First-principles data

| Crystal | Space group | Method | Result |
|---|---|---|---|
| C5H9N2O8Y | No. 20 | r2SCAN+rVV10 | calculated least direct gap slope with log volume 0.52 eV; hydrostatic bulk modulus 40.8 GPa |
| SrInNbO5 | No. 15 | r2SCAN | calculated least direct gap slope with log volume -4.07 eV; hydrostatic bulk modulus 74.8 GPa |
| Ba2LaBiO6 | No. 12 | r2SCAN | calculated least direct gap slope with log volume -6.71 eV; hydrostatic bulk modulus 114 GPa |
| BaCrP2O7 | P-1 | r2SCAN+U | calculated least direct gap slope with log volume -0.92 eV; log moment slope with log volume 0.00; hydrostatic bulk modulus 50.3 GPa |